First-principles data

r²SCAN + T-matrix and Boltzmann transport run on indium(III) phosphide, substitutional Li impurity at the In site, [defect] = 1×10²⁰ cm⁻³, q = -2, ignoring scattering from mobile carriers (remark: this method missed its lab check on dopants that give free carriers; the defect's scattering is probably a little low; the change in the bonds probably reaches beyond the atoms calculated) finished: κL (300 K, defect IFC perturbation only) = 24.9 W m⁻¹ K⁻¹
HSE06 (partly with r²SCAN force constants) + T-matrix and Boltzmann transport run on 3C-SiC (F-43m), interstitial Zn, charge +2, no free-carrier scattering, 1e20 defects/cm³ (remark: the same calculation in r2SCAN missed its lab check on dopants that give free carriers; the defect's scattering is probably a little low; may not be converged in the phonon mesh) finished: phonon thermal conductivity at 300 K with mean free paths limited to 20 nm by boundary scattering = 28.3 W m⁻¹ K⁻¹, phonon thermal conductivity at 300 K with mean free paths limited to 100 nm by boundary scattering = 58.3 W m⁻¹ K⁻¹, phonon thermal conductivity at 300 K with mean free paths limited to 1000 nm by boundary scattering = 95.8 W m⁻¹ K⁻¹
r²SCAN + T-matrix and Boltzmann transport run on gallium(III) arsenide, substitutional Sn impurity at the Ga site, [defect] = 1×10²⁰ cm⁻³, q = +1, ignoring scattering from mobile carriers (remark: this method missed its lab check on dopants that give free carriers) finished: lattice thermal conductivity at 300 K with defect scattering from the mass difference only = 35.6 W m⁻¹ K⁻¹
PBEsol (partly with r²SCAN force constants) + T-matrix and Boltzmann transport run on cubic boron monoarsenide (F-43m), substitutional Mo impurity at the B site, [defect] = 1×10²⁰ cm⁻³, q = -1, ignoring scattering from mobile carriers (remark: the same calculation in r2SCAN missed its lab check on dopants that give free carriers; from a small supercell, whose images affect the defect strongly) finished: phonon thermal conductivity at 300 K with mean free paths limited to 20 nm by boundary scattering = 17.0 W m⁻¹ K⁻¹, phonon thermal conductivity at 300 K with mean free paths limited to 100 nm by boundary scattering = 41.4 W m⁻¹ K⁻¹, phonon thermal conductivity at 300 K with mean free paths limited to 1000 nm by boundary scattering = 73.8 W m⁻¹ K⁻¹
HSE06 (partly with r²SCAN force constants) + T-matrix and Boltzmann transport run on indium(III) nitride, substitutional Zn impurity at the In site, [defect] = 1×10²⁰ cm⁻³, q = -1, ignoring scattering from mobile carriers (remark: the same calculation in r2SCAN missed its lab check on dopants that give free carriers; the defect's scattering is probably a little low) finished: in-plane (⊥ c) lattice thermal conductivity at 300 K = 96.5 W m⁻¹ K⁻¹, c-axis lattice thermal conductivity κL at 300 K = 100 W m⁻¹ K⁻¹
r²SCAN + T-matrix and Boltzmann transport run on β-gallia, substitutional As impurity at the O site, 3-coordinated O site next to two Ga_tet, net charge +1, [defect] = 1x10^20 cm^-3, free-carrier scattering not included, orientational average (remark: this method missed its lab check on dopants that give free carriers) finished: lattice thermal conductivity at 300 K with defect scattering from the mass difference only = 17.6 W m⁻¹ K⁻¹
HSE06 (partly with r²SCAN force constants) + T-matrix and Boltzmann transport run on ZnInGaO4 (R3m), Na on Zn's site, ordered model, charge -1, no free-carrier scattering, averaged over directions (remark: the same calculation in r2SCAN missed its lab check on dopants that give free carriers; the defect's scattering is probably a little low; the change in the bonds probably reaches beyond the atoms calculated; the real, disordered material conducts heat much less well) finished: lattice thermal conductivity at 300 K for a defect concentration of 1 × 10¹⁷ cm⁻³ = 25.4 W m⁻¹ K⁻¹, lattice thermal conductivity κL (300 K, 1e18 defects/cm³) = 25.4 W m⁻¹ K⁻¹, κL at 300 K with 1 × 10¹⁹ defects/cm³ = 25.2 W m⁻¹ K⁻¹, lattice thermal conductivity (LTC) with 1 × 10^20 defects/cm^3 at T = 300 K = 23.4 W m⁻¹ K⁻¹, κL at 300 K with 1 × 10²¹ defects/cm³ = 16.1 W m⁻¹ K⁻¹
r²SCAN + T-matrix and Boltzmann transport run on MgO (Fm-3m), P on O's site, charge -1, no free-carrier scattering, 1e20 defects/cm³ (remark: this method missed its lab check on dopants that give free carriers; the defect's scattering is probably a little low) finished: κL (300 K, defect IFC perturbation only) = 38.1 W m⁻¹ K⁻¹
PBEsol (partly with r²SCAN force constants) + T-matrix and Boltzmann transport run on aluminium arsenide, substitutional Cl impurity at the As site, [defect] = 1×10²⁰ cm⁻³, q = +2, ignoring scattering from mobile carriers (remark: the same calculation in r2SCAN missed its lab check on dopants that give free carriers; the defect's scattering is probably a little low; rough, as an atom is too loosely held to be harmonic) finished: phonon thermal conductivity at 300 K with mean free paths limited to 20 nm by boundary scattering = 5.86 W m⁻¹ K⁻¹, phonon thermal conductivity at 300 K with mean free paths limited to 100 nm by boundary scattering = 10.9 W m⁻¹ K⁻¹, phonon thermal conductivity at 300 K with mean free paths limited to 1000 nm by boundary scattering = 14.9 W m⁻¹ K⁻¹
HSE06 (partly with r²SCAN force constants) + T-matrix and Boltzmann transport run on elemental silicon, Zr on a lattice site, neutral charge state, relaxed off-site Zr configuration (remark: the same calculation in r2SCAN missed its lab check; from a small supercell, whose images affect the defect strongly) finished: lattice thermal conductivity at 300 K for a defect concentration of 1 × 10¹⁷ cm⁻³ = 173 W m⁻¹ K⁻¹, lattice thermal conductivity κL (300 K, 1e18 defects/cm³) = 165 W m⁻¹ K⁻¹, κL at 300 K with 1 × 10¹⁹ defects/cm³ = 128 W m⁻¹ K⁻¹, lattice thermal conductivity (LTC) with 1 × 10^20 defects/cm^3 at T = 300 K = 64.2 W m⁻¹ K⁻¹
PBEsol (partly with r²SCAN force constants) + T-matrix and Boltzmann transport run on zinc(II) oxide, substitutional P impurity at the O site, neutral spin-1/2 defects at 1×10²⁰ cm⁻³, direction-averaged (remark: the same calculation in r2SCAN missed its lab check; leaves out scattering by the defect's spin or reorientation; the change in the bonds probably reaches beyond the atoms calculated; sensitive to a small gap between the defect's levels) finished: lattice thermal conductivity at 300 K with defect scattering from the mass difference only = 45.9 W m⁻¹ K⁻¹, κL (300 K, defect IFC perturbation only) = 28.7 W m⁻¹ K⁻¹
PBEsol (partly with r²SCAN force constants) + T-matrix and Boltzmann transport run on c-indium sesquioxide, interstitial Fe, q = +3, S = 5/2, without phonon–carrier scattering, n_def = 1×10²⁰ cm⁻³ (remark: the same calculation in r2SCAN missed its lab check on dopants that give free carriers; the defect's scattering is probably a little low; leaves out scattering by the defect's spin or reorientation; rough, as an atom is too loosely held to be harmonic) finished: lattice thermal conductivity κL at 300 K with the defect modeled as a massless force-constant perturbation = 5.50 W m⁻¹ K⁻¹
r²SCAN + T-matrix and Boltzmann transport run on diamond-cubic Ge (Fd-3m), Cr on Ge's site, charge -1, 3 unpaired electrons, no free-carrier scattering, 1e20 defects/cm³ (remark: this method missed its lab check on dopants that give free carriers; leaves out scattering by the defect's spin or reorientation) finished: phonon thermal conductivity at 300 K with mean free paths limited to 20 nm by boundary scattering = 6.51 W m⁻¹ K⁻¹, phonon thermal conductivity at 300 K with mean free paths limited to 100 nm by boundary scattering = 11.5 W m⁻¹ K⁻¹, phonon thermal conductivity at 300 K with mean free paths limited to 1000 nm by boundary scattering = 15.9 W m⁻¹ K⁻¹
r²SCAN + T-matrix and Boltzmann transport run on gallium(III) nitride, substitutional Pb impurity at the Ga site, defects of charge +1, no scattering by free electrons or holes, mean over crystal directions (remark: this method missed its lab check on dopants that give free carriers; the defect's scattering is probably a little low) finished: lattice thermal conductivity at 300 K for a defect concentration of 1 × 10¹⁷ cm⁻³ = 239 W m⁻¹ K⁻¹, lattice thermal conductivity κL (300 K, 1e18 defects/cm³) = 231 W m⁻¹ K⁻¹, κL at 300 K with 1 × 10¹⁹ defects/cm³ = 189 W m⁻¹ K⁻¹, lattice thermal conductivity (LTC) with 1 × 10^20 defects/cm^3 at T = 300 K = 98.0 W m⁻¹ K⁻¹, κL at 300 K with 1 × 10²¹ defects/cm³ = 30.5 W m⁻¹ K⁻¹
PBEsol (partly with r²SCAN force constants) + T-matrix and Boltzmann transport run on aluminium nitride, substitutional C impurity at the Al site, defects of charge +1, no scattering by free electrons or holes, mean over crystal directions (remark: the same calculation in r2SCAN missed its lab check on dopants that give free carriers; the defect's scattering is probably a little low) finished: lattice thermal conductivity at 300 K for a defect concentration of 1 × 10¹⁷ cm⁻³ = 312 W m⁻¹ K⁻¹, lattice thermal conductivity κL (300 K, 1e18 defects/cm³) = 311 W m⁻¹ K⁻¹, κL at 300 K with 1 × 10¹⁹ defects/cm³ = 295 W m⁻¹ K⁻¹, lattice thermal conductivity (LTC) with 1 × 10^20 defects/cm^3 at T = 300 K = 217 W m⁻¹ K⁻¹, κL at 300 K with 1 × 10²¹ defects/cm³ = 105 W m⁻¹ K⁻¹
PBEsol (partly with r²SCAN force constants) + T-matrix and Boltzmann transport run on zincblende boron monophosphide (F-43m), substitutional La impurity at the B site, charge q = 0, with off-site relaxation of La, n_def = 1×10²⁰ cm⁻³ (remark: the same calculation in r2SCAN missed its lab check; from a small supercell, whose images affect the defect strongly; the force constants are rough) finished: lattice thermal conductivity at 300 K with defect scattering from the mass difference only = 132 W m⁻¹ K⁻¹, κL (300 K, defect IFC perturbation only) = 133 W m⁻¹ K⁻¹